Computed values

1. BeCd3S4 in I-42m: PBEsol hole conductivity effective mass (directional harmonic mean) 0.368 m0
2. C4H9PO4Se in Pc: rVV10 (remark: doubtful) CBM effective mass 2.21 m0
3. Ti3Ge in Pm-3n: optB88-vdW DOS within ~0.2 eV of E_F 1.561 states/eV per atom
4. Cl6GeSr in Fm-3m: PBEsol+D3(BJ)-ATM heat of formation -1.39 eV per atom
5. As2CsO8Ta in C2/m, ε_biax = -0.5% in the (010) plane: HSE06 (remark: doubtful) hole conductivity effective mass (directional harmonic mean) 4.262 m0
6. AgAuCdS4Si in I-4: MACE-MPA-0 (machine-learned potential) (remark: without LO-TO splitting) ω_max(Γ) 448 cm^-1
7. GaHf4N2Ni in P-6m2: mBEEF DOS within ~0.2 eV of E_F 0.583 states/eV per atom
8. Cs3H4KPd2 in Amm2, at the lattice parameters of Cs3RbPd2H4: HSE06 calculated band-gap energy 1.72 eV